Within PBEsol ΔSCF on r²SCAN+rVV10 geometries, a Br atom (bonded to Ta; Br-Ta 2.48 Å; one of 4 alike) of intact adsorbed TaBr5 on silanol-terminated SiO2 (α-cristobalite, (101) face) with 4.9 single ≡Si–OH sites per nm² (θ = 0.61 nm⁻²) (remark: its lab check passed, but had no case like this) is found to have an EB(Br 3d5/2) (adsorbate-free surface E_vac = 0, calibrated to one experimental line) of 74.63 eV.
Ag replacing Si in zinc-blende Si0.5Ge0.5 (space group No. 216) (an ordered alloy, charge -2, spin 1/2, about C1 symmetry, nucleus: Ag with 4 Ge at 2.44 to 2.49 Å, part of the defect, 2.49 Å from the atom with the most spin) was studied in DD-PBE0 on HSE06 geometries (remark: transition-metal guests' couplings missed their lab check; the orbital term is left out, and may be large), where its Fermi contact term a for ¹⁰⁷Ag equals 8.69 MHz and its ¹⁰⁷Ag dipolar hyperfine coupling T (A∥ = a_iso + 2T) equals -12.8 MHz.
Within r²SCAN-D4/SMD//B3LYP-D4, OH⁻ attack on a WO2(OH)-OWO2OH cluster representing WO3 with W–O bond rupture in aqueous medium (with 1 more explicit water and 1 M etchant, by hydrolysis) (remark: this method missed its lab check; the metal has fewer neighbors than in many solids, so may react far more easily than its film; the metal may hold too few waters; with so few waters the barrier may be far off; ωB97M-V's barriers on metals are below measured ones; forms with a further bridge, which can be much lower, were left out) is found to have an overall free-energy barrier ΔG‡ (25 °C, largest climb from the reactants or any earlier minimum) of 24.2 kJ mol⁻¹ and a log10 of the per-bond transition state theory rate in s⁻¹ at 25 °C in 1 M etchant of 8.5.
Within PBEsol on HSE06 geometries, Nb replacing Al in α-Al2O3 (space group No. 167) (charge 0, spin 1, about C3 symmetry, nucleus: O with 3 Al at 1.82 to 1.97 Å and 1 Nb at 2.04 Å, 2.04 Å from the atom with the most spin, mean of 3 alike) is found to have an isotropic ¹⁷O hyperfine constant A_iso of 2.35 MHz, an electron–nuclear dipolar coupling constant T for ¹⁷O (A∥ = A_iso + 2T) of 2.14 MHz, an electric quadrupole interaction constant eQV_zz/h of O-17 of 1.84 MHz and a local spin population from Voronoi analysis of 0.093 electrons.
The complex formed by F replacing O and S replacing O in monoclinic HfO2 (charge 0, spin 1/2, on the O site with 3 Hf at a mean 2.08 Å and the O site with 3 Hf at a mean 2.08 Å, about C1 symmetry, nucleus: F with 3 Hf at 2.14 to 2.30 Å, part of the defect, 2.3 Å from the atom with the most spin) was studied in PBEsol on HSE06 geometries (remark: this charge is never the stable one; in a test radical the isotropic part was over 25% off the all-electron value), where its Fermi contact hyperfine constant for ¹⁹F equals 59.2 MHz and its anisotropic hf coupling A_aniso of ¹⁹F (A∥ = A_iso + 2A_aniso) equals 11.2 MHz.
A Ga atom (bonded to 5 O; 3.36 Å from the defect) at an O vacancy holding one H (charge +1; as H on metal; the missing O was bonded to 1 In and 3 Ga; nearest metals Ga at 1.9 Å, Ga at 1.9 Å, Ga at 2.2 Å, In at 2.3 Å and Ga at 3.4 Å) in a-InGaO (In:Ga = 1:2) was studied in HSE06 on r²SCAN geometries (remark: such values missed their lab check; a learned potential made the glass), where its C_Q(⁷¹Ga) equals 14.9 MHz.
MoOF4* + Al* → MoOF3* + AlF* over Mo(110) at an Al precoverage of 14.3 per nm² (surface cell area 1.12 nm²) was studied in optB88-vdW//rev-vdW-DF2 (remark: the same calculation in rev-vdW-DF2 missed its lab check on clean surfaces' barriers; the saddle has no imaginary mode on a rigid slab), where its transition-state destabilization relative to the clean surface, both energies referenced to the gas (positive = less stable) equals 1.10 eV.
An ordered monolayer of the sulfonic acid C6H6O3S (R-SO3H → RSO3* + ½ H2, R = phenyl) on pristine (100) facet of Cu (Γ = 5.26 molecules nm⁻², 2/cell) was studied in r²SCAN+rVV10 on rev-vdW-DF2 geometries (remark: this kind of calculation missed its lab check; such changes were mostly too negative), where its work function shift relative to the uncoated surface equals -1.79 eV.
The complex formed by Ta replacing Zr and a missing O atom in m-ZrO2 (charge 0, spin 1/2, on the O site with 4 Zr at a mean 2.21 Å, about C1 symmetry, nucleus: Zr with 6 O at 2.04 to 2.31 Å, 3.32 Å from the atom with the most spin) was studied in DD-PBE0 on HSE06 geometries (remark: hardly checked against measurements for such a metal; the isotropic part lacks core polarization), where its b(⁹¹Zr) (axial hf coupling, A∥ = a + 2b) equals 2.18 MHz.
Sn on Si's site in ZrSiO4 (space group I41/amd) was studied in r²SCAN with HSE06 band edges (remark: the host's gap may be too narrow), where its (−2/0) transition level above the valence band equals 5.16 eV and its (−2/0) transition level below the conduction band equals 1.29 eV.
The complex formed by a substitutional S atom and H in an interstitial position in C (space group No. 227) (overall spin moment 0 μB when the defect charge is +1, 1 μB when it is 0) was studied in HSE06 (remark: such values missed their lab check), where its reorganization energy in charge state +1, from the optimized geometry of charge state 0 equals 0.53 eV, its Huang–Rhys factor S for relaxation in charge state +1 from the geometry of charge state 0 equals 7.7, its ħω_eff, charge state q = +1, along the +1/0 configuration coordinate equals 69 meV, its reorganization energy in charge state 0, from the optimized geometry of charge state +1 equals 0.39 eV, its Huang–Rhys factor S for relaxation in charge state 0 from the geometry of charge state +1 equals 6.3 and its ħω_eff, charge state q = 0, along the +1/0 configuration coordinate equals 63 meV.
the reaction WH2Cp2(g) + 10 HCOOH(g) → W(s) + 20 CO(g) + 16 H2(g) was studied in optB88-vdW//rev-vdW-DF2 (remark: this method missed its lab check, putting depositions too far uphill), where its reaction energy (electronic) equals 21.43 eV, its Gibbs free energy change at 200 °C for gaseous reactants and products each at 1 bar equals 0.76 eV, its Gibbs free energy change at 300 °C for gaseous reactants and products each at 1 bar equals -2.71 eV and its Gibbs free energy change at 400 °C for gaseous reactants and products each at 1 bar equals -6.20 eV.
La on Hf's site next to interstitial H in HfZrO4 (space group Pc) (polar orthorhombic phase, Hf and Zr in alternate (001) planes, charge +1, spin 1/2, about C1 symmetry, nucleus: O with 2 Hf at 2.04 to 2.14 Å and 1 Zr at 2.15 Å, 4.55 Å from the atom with the most spin) was studied in DD-PBE0 on HSE06 geometries (remark: a lower, rearranged state exists), where its isotropic ¹⁷O hyperfine constant A_iso equals -3.11 MHz, its electron–nuclear dipolar coupling constant T for ¹⁷O (A∥ = A_iso + 2T) equals -3.86 MHz, its electric quadrupole interaction constant eQV_zz/h of O-17 equals 1.44 MHz and its local spin population from Voronoi analysis equals 0.021 electrons.
The reaction PH3(g) → PH2* + H* (dissociative adsorption) at two top atoms that face each other across a trough (bare Si and bare Si) on otherwise H-covered Si(110) (1.25 nm² cell) was studied in r²SCAN+rVV10, where its P-Si bond length of the newly formed bond in the product equals 2.28 Å and its H-Si bond length of the newly formed bond in the product equals 1.49 Å.
Within r²SCAN with a full core hole, an O atom (neighbours Ga at 1.79 Å (which has 4 O), Ga at 1.88 Å (5 O), Ga at 1.99 Å (5 O); 1.44 Å from the defect) at an O vacancy (charge +2; the missing O was bonded to 3 Ga; nearest metals Ga at 1.6 Å, Ga at 2.1 Å, Ga at 2.2 Å, Ga at 3.1 Å and Ga at 3.3 Å) in glassy Ga2O3 (1 eV broadening, energies calibrated against the measured ZnO peak) (remark: such values missed their lab check; a learned potential made the glass; includes a lasting rearrangement of the glass) is found to have a rising-edge energy at 0.25 Mb in the O K-edge absorption spectrum of 533.03 eV, an O K-edge XAS intensity-weighted average energy (IWAE, 528–548 eV) of 538.91 eV, an energy of the 1st of 3 peaks in the oxygen K-edge X-ray absorption spectrum of 534.9 eV, a photon energy of O K-edge absorption peak 2 of 3 of 541.3 eV and a position of the 3rd of 3 oxygen K-edge X-ray absorption peaks of 545.8 eV.
Within r²SCAN with HSE06 band edges, Nb replacing In in ordered In0.125Al0.875N (space group No. 8) (chemically ordered alloy, μ − μ_element = -2.58 eV for Nb and 0 eV for In) (remark: not checked against measurements) is found to have an E_f(q = -1, EF = E_VBM) of 7.88 eV.